dissociation of adsorbed CH3CH(CH3)OH into adsorbed CH3CH(CH2)OH and H on Cl-precovered Ru(0001) (5.9 Cl atoms per nm²), supercell area of 1.02 nm² by harmonic transition-state theory on rev-vdW-DF2 (remark: this method missed its lab check on clean surfaces' barriers; may be too fast, as any rise to the separated fragments isn't counted) => 200 °C forward rate constant, log10(k/s⁻¹) 5.6, 300 °C forward rate constant, log10(k/s⁻¹) 6.6, 400 °C forward rate constant, log10(k/s⁻¹) 7.4